| formula | space group | case | theory | ωE (stiffest axis, all other atoms clamped) [cm^-1] | middle principal Einstein frequency of the atom with the rest of the lattice held fixed [cm^-1] | single-atom vibrational frequency in the softest direction with all other atoms frozen [cm^-1] |
|---|---|---|---|---|---|---|
| bixbyite indium sesquioxide | Ia-3, No. 206 | lithium dopant on an indium site (LiIn), charge 0, C2 symmetry, atom: the defect's O, with 1 O, 1 Li and 2 In as neighbours | r2SCAN meta-GGA | 591 | 325 | 302 |